Simulation summary

Calculations on a neutral Bi atom on Si's site in 2×2 adatom structure of clean Si(111) (cell cross-section 1.54 nm² parallel to the surface) with r²SCAN+rVV10 (remark: the reference's carrier lies at the surface, so it depends on that one's depth) yield a mean length of the Bi atom's bonds to the host (in an adatom's place) of 2.86 Å, a mean length of the Bi atom's bonds to the host (in the top atomic layer (a site that bears an adatom)) of 2.79 Å, a mean nearest-neighbour Bi–host distance at a threefold site of the top atomic layer of 2.66 Å, an average Bi–host bond length for Bi in the second atomic layer of 2.68 Å, an average bismuth–host bond length (bismuth in the third atomic layer) of 2.66 Å and an average Bi–host bond length for Bi in the sixth atomic layer of 2.63 Å.